RPBE run on a 6-atom Rh cluster on Mo(110), unreacted with the surface (remark: the same calculation in r2SCAN+rVV10 missed its lab check) finished: energy of the heaped or upright form less the flat-lying form = 2.79 eV